Compound  Space group  Functional  Remark  ΔH_f [eV/atom]
VIr3  Pm-3m  DFT (PBEsol)  -  -0.50
orthorhombic Ni2GaSb  Pmn2_1  SevenNet-0 (machine-learned potential)  doubtful: it relaxed to a cell whose proportions differ from the given one's by over 8%  -0.26